First-principles data

Ca2Au5Sn in I4mm was studied in r2SCAN, where its 400–700 nm absorption cross section per volume of a sphere in water in the small-particle limit equals 24 μm²/μm³ and its 700–1350 nm absorption cross section per volume of a sphere in water in the small-particle limit equals 4.0 μm²/μm³.

YTi2Al20 in Fd-3m was studied in r2SCAN, where its bare conduction-electron plasma energy Ep equals 3.02 eV, its lowest bulk plasmon energy equals 15.98 eV, its plasmonic quality factor −ε1/ε2 at 633 nm equals 0.59, its solar absorptivity of the opaque material equals 26 %, its fraction of daylight transmitted by a 10-nm-thick film equals 14 % and its average imaginary part of the interband relative permittivity (800–2500 nm) equals 97.

LaOBr in P4/nmm was studied in r²SCAN + spin-orbit coupling, where its split-off energy Δso equals 0.43 eV, its valence-band spin splitting Δv equals 0.00 meV, its α (VB spin splitting) equals 0.00 eV Å, its conduction-electron spin splitting equals 0.00 meV and its CB spin-splitting coefficient α equals 0.00 eV Å.

Within r2SCAN, Ca2MgZn3Ga4 in P-4m2 is found to have a maximum ρλ over the transport axes of 16.3 ×10⁻¹⁶ Ω m².

PbTe in P63/mmc was studied in r²SCAN shifted to the HSE06 gap + spin-orbit coupling, where its n(E ⊥ c) at 589 nm equals 3.19 and its index of refraction along c at a wavelength of 589 nm equals 2.84. In the lab, PbTe (Fm-3m) shows a refractive index of 5.5 (at 10600 nm, 298 K) and a refractive index of 5.66 (at 10000 nm, 300 K).

Within r²SCAN+rVV10, C17H11CoN3O4 in Pc is found to have an in-plane electron effective mass of 20 m0, a me* (DOS) of 8.7 m0, an effective DOS Nc (T = 300 K) of 6.4e+20 cm⁻³, a spacing of the two lowest conduction bands in the spin channel of the CBM of 0.00 eV, a spin splitting between the conduction band edges of 0.06 eV and a hole DOS effective mass of 13 m0.

IrPtGe2 in P21/m was studied in r2SCAN, where its maximum ρλ over the transport axes equals 53.6 ×10⁻¹⁶ Ω m².

Ti5PtSb3 in P63/mcm was studied in r2SCAN, where its imaginary dielectric function ε2 (interband only) at 3 eV equals 12 and its imaginary dielectric function ε2 (interband only) at 5 eV equals 11.

Within HSE06, SrLa2SnO6 in R-3 is found to have a calculated Eg of 5.3 eV.

Within r2SCAN, MnNi2Ir in I-4m2 is found to have a bulk elastic modulus of 214 GPa.

La2GaN3 in C2/c was studied in r2SCAN, where its me* (DOS) equals 1.5 m0, its effective DOS Nc (T = 300 K) equals 4.5e+19 cm⁻³, its energy of the next conduction band above the lowest one equals 0.00 eV, its hole effective mass mh* equals 1.2 m0, its hole DOS effective mass equals 1.9 m0 and its valence band effective density of states Nv at 300 K equals 6.4e+19 cm⁻³.

Ba2CuAu6Si in R-3m was studied in r2SCAN, where its unscreened plasma frequency equals 4.20 eV, its square root of the mean-square Fermi velocity equals 5.99 ×10⁵ m/s, its product of electrical resistivity ρ and carrier mean free path λ equals 18.2 ×10⁻¹⁶ Ω m², its min. plasma freq. equals 3.12 eV, its ħω_p (max) equals 4.65 eV and its ρ × λ (best axis) equals 15.1 ×10⁻¹⁶ Ω m².

Within r²SCAN+U, NaMnCm3Ti3O12 in P1 is found to have a volume of 12 Å3/atom.

Within r2SCAN, CaPdIn6 in P4/mmm is found to have a density of states at the Fermi level of 0.32 per eV per atom.

Within r²SCAN+rVV10, FrK2Ag3Bi2 in R-3m is found to have an enthalpy of formation of -0.3 eV/atom.

Within r²SCAN+U, KCr2O4 in P2/m is found to have a wavelength of the reflectance dip of 630 nm and a reflectance at the dip of 7 %.

Within r2SCAN, Ag6HfF12 in R-3 is found to have a magnitude of the Ag spin magnetic moment with spin-orbit coupling of 0.21 μ_B and a net spin magnetic moment including spin–orbit interaction of 1.94 μB per formula unit.

V2Te3 in P-1 was studied in r2SCAN, where its Bader partial charge averaged over V sites equals 1.14 e and its Bader partial charge averaged over Te sites equals -0.76 e.

Within HSE06, Rb3Cd2MnF9 in P-3m1 is found to have a calculated Eg of 3.6 eV.

Be4H7Br in Pmn21 was studied in r2SCAN, where its me* (DOS) equals 1.1 m0, its effective DOS Nc (T = 300 K) equals 2.7e+19 cm⁻³, its energy of the next conduction band above the lowest one equals 0.00 eV, its hole effective mass mh* equals 3.7 m0, its hole DOS effective mass equals 9.2 m0 and its valence band effective density of states Nv at 300 K equals 7e+20 cm⁻³.

Within HSE06, C4H9N3O6 in P1 is found to have a calculated Eg of 5.6 eV.

Within r²SCAN+U shifted to the HSE06 gap, Rb2TlMn2F7 in I4/mmm is found to have a n∞ of 1.59, an ion-clamped dielectric constant of 2.52, a 589 nm refractive index of 1.61, a double refraction at long wavelengths of 0.004, a birefringence at 589 nm of 0.005 and an Abbe coefficient of 50.

Within r2SCAN, NaBaIrH6 in F-43m is found to have a highest H NQR frequency of 0.064 MHz.

Mn2VF8 in I-42m was studied in r²SCAN+U shifted to the HSE06 gap, where its n∞ equals 2.00, its ion-clamped dielectric constant equals 4.00, its 589 nm refractive index equals 2.87, its double refraction at long wavelengths equals 0.043, its birefringence at 589 nm equals 0.511 and its photon energy at which the direct absorption coefficient reaches 1 μm⁻¹ equals 2.05 eV.